Q: What does DFT (r2SCAN) give for the (131) surface of W3IrB3 (space group Cmcm)?
A: The E_surf is 2.67 J m⁻².

Q: What does DFT (r2SCAN) give for cubic PtAlSi (331) (space group F-43m)?
A: The E_surf is 1.49 J m⁻².